PET-OMAD-S+D3(BJ) (machine-learned potential) run on ordered Si2.5Ge0.5C2 [I-4], (001)-plane biaxial strain: -0.5% (remark: without LO-TO splitting) finished: highest-frequency Γ mode without LO–TO splitting = 793 cm-1